First-principles data

near-interfacial V_O defect with one N atom added, a-Al2O3 on a-InGaZnO4 (1.6 Å from interface 2 on the amorphous InGaZnO4 side) was studied in DFT-r2SCAN (remark: one site in one model; a metastable level in HSE06; the glass itself may hold the carrier; the same calculation in HSE06 missed its lab check), where its E(+1/0) − E_V, with E_V of amorphous InGaZnO4 equals 0.54 eV and its E(0/-1) − E_V, with E_V of amorphous InGaZnO4 equals 0.82 eV. an O vacancy near the interface of amorphous SiO2 on amorphous InGaZnO4 (0.7 Å into the amorphous InGaZnO4 from interface 2) was studied in TASK (remark: one site in one model; one charge is only metastable; the glass itself may hold the carrier; a lower structure may be missing; the same calculation in HSE06 missed its lab check), where its E(+2/+1) − E_V, with E_V of amorphous InGaZnO4 equals 2.81 eV and its E(+2/0) − E_V, with E_V of amorphous InGaZnO4 equals 2.49 eV.